First-principles data

formula	system	method	remark	lowest-energy charge state over the entire In0.5Ga0.5As bandgap [e]
an As vacancy with added 2 F near the interface of Al2O3 on cation-terminated In0.5Ga0.5As(001)	2.0 Å into the In0.5Ga0.5As from interface 1, the upper cation-terminated (001) face of In0.5Ga0.5As against Al2O3	HSE	one site in one model; shallow levels aren't counted	1